## La_Hf–V_O pair at the 180° (010) DW in polar o-phase HfO2 (Pca2_1), with the tetragonal pattern reversed and the polar layers in register, which is locally Pbca, charge +1, defect at (0, 0, 0) and (0.25, -0.25, 0.25) of the non-polar parent's cell, 3-fold O site, one defect per 53 Å² of wall, wall moving with oxygen staying in its cation tetrahedron
r2SCAN on r2SCAN+rVV10 geometries results
remark: not checked against measurements
barrier for the same area of wall without the defect: 2.063 eV

## an interstitial O at the 180° domain wall on (010) in polar orthorhombic (Pca21) Hf0.5Zr0.5O2, with the tetragonal pattern kept and the polar layers in register, cations ordered in planes that alternate along c, charge -2, defect at (0, 0, 0.5) of the non-polar parent's cell, one defect per 53 Å² of wall, wall moving with oxygen staying in its cation tetrahedron
r2SCAN+rVV10 results
remark: not checked against measurements
barrier for the same area of wall without the defect: 0.141 eV

## Hf-for-Al substitution at the (10-10) 180° domain wall of wurtzite-structure AlN, motion of a zigzag IDB* constrained to be planar, biaxial basal strain Δa/a = +4%, one defect (q = +1) in each 94 Å² of wall
PBEsol on r2SCAN+rVV10 geometries results
remark: not checked against measurements
barrier for the same area of wall without the defect: 1.765 eV

## Li-for-Al substitution at the (11-20) 180° domain wall of wurtzite-structure AlN, armchair IDB with a defect of charge -2 per 107 Å² of wall, coherent flat-wall migration
LDA on r2SCAN+rVV10 geometries results
remark: not checked against measurements
barrier for the same area of wall without the defect: 1.946 eV

## Y_Zr–V_O pair at the 180° (100) DW in polar o-phase ZrO2 (Pca2_1), with the tetragonal pattern reversed and the polar layers in register, charge +1, defect at (0, 0, 0) and (-0.25, -0.25, 0.25) of the non-polar parent's cell, 3-fold O site, one defect per 51 Å² of wall, wall moving with oxygen crossing the cation plane
r2SCAN+rVV10 results
remark: not checked against measurements
barrier for the same area of wall without the defect: 0.077 eV

## Ga-for-Zn substitution at the (11-20) 180° domain wall of wurtzite-structure ZnO, armchair IDB with a defect of charge +1 per 116 Å² of wall, coherent flat-wall migration
r2SCAN+rVV10 results
remark: not checked against measurements
barrier for the same area of wall without the defect: 0.975 eV

## O vacancy at the 180° domain boundary on the (010) plane in polar Pca2₁ HfO2, with the tetragonal pattern reversed and the polar layers in register, which is locally Pbca, charge +2, defect at (0.25, 0.75, 0.25) of the non-polar parent's cell, 3-fold O site, one defect per 53 Å² of wall, wall moving with oxygen staying in its cation tetrahedron
LDA on r2SCAN+rVV10 geometries results
remark: not checked against measurements
barrier for the same area of wall without the defect: 1.975 eV

## Ca in place of Ga at the 180° domain wall on (21-30) in wurtzite GaN, an IDB* with a kink every 2½ cells, whose step moves those kinks, charge -1, one defect per 87 Å² of wall
LDA on r2SCAN+rVV10 geometries results
remark: not checked against measurements
barrier for the same area of wall without the defect: 1.146 eV

## N on the O sublattice at the 180° domain boundary on (100) in polar orthorhombic ZrO2 (Pca2_1, No. 29), DW type: tetragonal pattern conserved with no polar-layer offset, charge: -1, defect position in nonpolar parent cell: (0.25, 0.75, 0.25), site: 3-fold O, DW area per defect: 51 Å², DW motion: O stays in its cation tetrahedron
r2SCAN+rVV10 results
remark: not checked against measurements; depends on the cell's width
barrier for the same area of wall without the defect: 0.171 eV

## Mg in place of Al at the 180° domain wall on (10-10) in wurtzite AlN, the zigzag inversion boundary IDB*, charge -1, one defect per 93 Å² of wall, wall moving held flat
r2SCAN on r2SCAN+rVV10 geometries results
remark: not checked against measurements
barrier for the same area of wall without the defect: 3.110 eV

## Al in place of Zr paired with a vacancy of O at the 180° domain wall on (100) in polar orthorhombic (Pca21) ZrO2, with the tetragonal pattern reversed and the polar layers in register, charge +1, defect at (0, 0, 0) and (0.25, -0.25, 0.25) of the non-polar parent's cell, 3-fold O site, one defect per 51 Å² of wall, wall moving with oxygen crossing the cation plane
HSE06 on r2SCAN+rVV10 geometries results
remark: not checked against measurements
barrier for the same area of wall without the defect: 0.079 eV

## Gd on the Zr sublattice at the 180° domain boundary on (010) in polar orthorhombic ZrO2 (Pca2_1, No. 29), tetragonal order parameter of equal sign on both sides, polar layers in registry, charge q = -1, defect at (0, 0, 0) referred to the nonpolar parent cell, 54 Å² of wall per defect, wall moves by O shifting within its tetrahedral cation cage
r2SCAN+rVV10 results
remark: not checked against measurements
barrier for the same area of wall without the defect: 0.096 eV

## W dopant on the Ti sublattice at the (100)-plane 180° domain wall in tetragonal PbTiO3, biaxially clamped to SrTiO3 along a and b, defect charge state +2, located at (0.5, 0.5, 0.5) of the paraelectric parent cell, periodic wall area 65 Å² per defect, wall moved without bending
r2SCAN on r2SCAN+rVV10 geometries results
remark: not checked against measurements
barrier for the same area of wall without the defect: 0.331 eV

## La in place of Zr paired with a vacancy of O at the 180° domain wall on (010) in polar orthorhombic (Pca21) ZrO2, with the tetragonal pattern kept and the polar layers in register, charge +1, defect at (0, 0, 0) and (0.25, -0.25, 0.25) of the non-polar parent's cell, 3-fold O site, one defect per 54 Å² of wall, wall moving with oxygen staying in its cation tetrahedron
HSE06 on r2SCAN+rVV10 geometries results
remark: not checked against measurements
barrier for the same area of wall without the defect: 0.041 eV

## Ta-for-Al substitution at the (21-30) 180° domain wall of wurtzite-structure AlN, IDB* wall with one kink per 2.5 unit cells, moving by kink propagation, q = +2, wall area per defect 82 Å²
HSE06 on r2SCAN+rVV10 geometries results
remark: not checked against measurements
barrier for the same area of wall without the defect: 1.011 eV

## Zr-for-Al substitution at the (10-10) 180° domain wall of wurtzite-structure AlN, IDB* zigzag inversion boundary, net charge +1 on the defect, defect density on the wall 1 per 185 Å², wall moving as a whole flat front
PBEsol on r2SCAN+rVV10 geometries results
remark: not checked against measurements
barrier for the same area of wall without the defect: 5.594 eV

## Sc on the Hf sublattice at the 180° domain boundary on (010) in polar orthorhombic HfO2 (Pca2_1, No. 29), Pbca-like wall, tetragonal mode reversed, polar layers in registry, charge state -1, defect at (0, 0, 0) in the nonpolar parent cell, one defect per 53 Å² of wall, wall motion with O passing through the cation plane
PBEsol on r2SCAN+rVV10 geometries results
remark: not checked against measurements
barrier for the same area of wall without the defect: 0.806 eV

## Nb on the Hf sublattice at the 180° domain boundary on (010) in polar orthorhombic HfO2 (Pca2_1, No. 29), Pbca-like wall, tetragonal mode reversed, polar layers in registry, charge state +1, defect at (0, 0, 0) in the nonpolar parent cell, one defect per 53 Å² of wall, wall motion with O passing through the cation plane
PBEsol on r2SCAN+rVV10 geometries results
remark: not checked against measurements
barrier for the same area of wall without the defect: 0.806 eV

## a proton bound to O at the 180° domain wall on (010) in polar orthorhombic (Pca21) ZrO2, with the tetragonal pattern reversed and the polar layers in register, which is locally Pbca, charge +1, defect at (0.25, 0.75, 0.25) of the non-polar parent's cell, 3-fold O site, one defect per 54 Å² of wall, wall moving with oxygen crossing the cation plane
PBEsol on r2SCAN+rVV10 geometries results
remark: not checked against measurements
barrier for the same area of wall without the defect: 0.650 eV

## paired Sc_Al and O_N substituents at the 180° DW on (11-20) in wz-AlN, armchair IDB, pair at (0.333, 0.667, 0) and (-0.333, 0.333, 0) of nonpolar parent cell, total charge +1, DW area 107 Å²/pair, moving DW kept flat
r2SCAN+rVV10 results
remark: not checked against measurements
barrier for the same area of wall without the defect: 2.042 eV

## Gd on the Hf sublattice at the 180° domain boundary on (010) in polar orthorhombic HfO2 (Pca2_1, No. 29), Pbca-like wall, tetragonal mode reversed, polar layers in registry, charge state -1, defect at (0, 0, 0) in the nonpolar parent cell, one defect per 53 Å² of wall, wall motion with O passing through the cation plane
r2SCAN+rVV10 results
remark: not checked against measurements
barrier for the same area of wall without the defect: 0.826 eV

## V_Ga–O_N defect pair at the 180° domain wall on the (10-10) plane of wurtzite GaN, zigzag inversion domain boundary (IDB*), charge state q = -2, defect at fractional coordinates (0.333, 0.667, 0) and (-0.333, 0.333, 0) of the non-polar parent cell, one defect per 99 Å² of wall, planar wall motion
r2SCAN on r2SCAN+rVV10 geometries results
remark: not checked against measurements
barrier for the same area of wall without the defect: 3.418 eV

## Ti-for-Ga substitution at the (10-10) 180° domain wall of wurtzite-structure GaN, IDB* zigzag inversion boundary, net charge +1 on the defect, defect density on the wall 1 per 99 Å², wall moving as a whole flat front
LDA on r2SCAN+rVV10 geometries results
remark: not checked against measurements
barrier for the same area of wall without the defect: 3.459 eV

## Al in place of Hf paired with a vacancy of O at the 180° domain wall on (010) in polar orthorhombic (Pca21) HfO2, with the tetragonal pattern reversed and the polar layers in register, which is locally Pbca, charge +1, defect at (0, 0, 0) and (0.25, -0.25, 0.25) of the non-polar parent's cell, 3-fold O site, one defect per 53 Å² of wall, wall moving with oxygen crossing the cation plane
r2SCAN on r2SCAN+rVV10 geometries results
remark: not checked against measurements
barrier for the same area of wall without the defect: 0.856 eV

## Nb in place of Ga at the 180° domain wall on (10-10) in wurtzite GaN, the zigzag inversion boundary IDB*, charge +2, one defect per 99 Å² of wall, wall moving held flat
r2SCAN on r2SCAN+rVV10 geometries results
remark: not checked against measurements
barrier for the same area of wall without the defect: 3.418 eV

## Nd in place of Li at the 180° domain wall on (11-20) in R3c LiNbO3, the Y wall, charge +2, defect at (0.25, 0.25, 0.25) of the non-polar parent's rhombohedral cell, one defect per 82 Å² of wall
r2SCAN+rVV10 results
remark: not checked against measurements
barrier for the same area of wall without the defect: 0.212 eV

## Sr on the Zr sublattice at the 180° domain boundary on (010) in polar orthorhombic ZrO2 (Pca2_1, No. 29), tetragonal order parameter of equal sign on both sides, polar layers in registry, charge q = -2, defect at (0, 0, 0) referred to the nonpolar parent cell, 54 Å² of wall per defect, wall moves by O shifting within its tetrahedral cation cage
LDA on r2SCAN+rVV10 geometries results
remark: not checked against measurements
barrier for the same area of wall without the defect: 0.174 eV

## N in place of O at the head-to-tail 90° domain wall on (011) in polar orthorhombic (Pca21) HfO2, a twin that exchanges b and c, by the operation (a,c,b), charge -1, defect at (0.25, 0.75, 0.75) of the non-polar parent's cell, 3-fold O site, one defect per 74 Å² of wall, wall moving with oxygen staying in its cation tetrahedron
HSE06 on r2SCAN+rVV10 geometries results
remark: not checked against measurements
barrier for the same area of wall without the defect: 0.060 eV

## Nb dopant on the Ti sublattice at the (100)-plane 180° domain wall in tetragonal PbTiO3, biaxially clamped to SrTiO3 along a and b, defect charge state +1, located at (0.5, 0.5, 0.5) of the paraelectric parent cell, periodic wall area 145 Å² per defect, wall moved without bending
r2SCAN on r2SCAN+rVV10 geometries results
remark: not checked against measurements
barrier for the same area of wall without the defect: 0.783 eV

## wz-AlN with V_N at the 180° DW on (21-30), IDB* wall with one kink per 2.5 unit cells, moving by kink propagation, q = +3, wall area per defect 82 Å²
r2SCAN on r2SCAN+rVV10 geometries results
remark: not checked against measurements
barrier for the same area of wall without the defect: 1.027 eV

## Ce-for-Al substitution at the (10-10) 180° domain wall of wurtzite-structure AlN, IDB* zigzag inversion boundary, net charge +1 on the defect, defect density on the wall 1 per 93 Å², wall moving as a whole flat front
LDA on r2SCAN+rVV10 geometries results
remark: not checked against measurements
barrier for the same area of wall without the defect: 2.976 eV

## F-for-N substitution at the (10-10) 180° domain wall of wurtzite-structure GaN, IDB* zigzag inversion boundary, net charge +2 on the defect, defect density on the wall 1 per 99 Å², wall moving as a whole flat front
r2SCAN+rVV10 results
remark: not checked against measurements
barrier for the same area of wall without the defect: 3.439 eV